{"compound": "monoclinic MoAs2", "space_group": "C2/m", "system": "applied [001]–[010] shear of +2.25%", "method": "PET-MAD-S 1.6 (machine-learned potential)", "remark": "without LO-TO splitting", "highest optical phonon frequency at Γ [cm^-1]": 274}